DFT results

At the harmonic transition-state theory on optB88-vdW//rev-vdW-DF2 level, O–Si bond cleavage in adsorbed SiO on Rh(111), leaving O* and Si* (remark: the same calculation in rev-vdW-DF2 missed its lab check on barriers) shows a lg(k_fwd/s⁻¹) at 200 °C of 1.1, a lg(k_fwd/s⁻¹) at 300 °C of 3.1, a lg(k_fwd/s⁻¹) at 400 °C of 4.4, a log10 of the reverse rate constant in s⁻¹ at 300 °C, per site at unit coverages of 7.2 and a common logarithm of the reaction probability per molecule striking the surface from the gas at 300 °C of 0.0.

At the harmonic transition-state theory on optB88-vdW//rev-vdW-DF2 level, the reaction SiHN(C(CH3)(NCH3))(CH3)* → Me-amd* + SiH* on Ru(10-15) (Me-amd: N,N'-dimethylacetamidinate) (remark: the same calculation in rev-vdW-DF2 missed its lab check on barriers; a lower path, on which other bonds change too, may exist) shows a lg(k_fwd/s⁻¹) at 200 °C of 4.6, a lg(k_fwd/s⁻¹) at 300 °C of 6.2, a lg(k_fwd/s⁻¹) at 400 °C of 7.3 and a log10 of the reverse rate constant in s⁻¹ at 300 °C, per site at unit coverages of -1.1.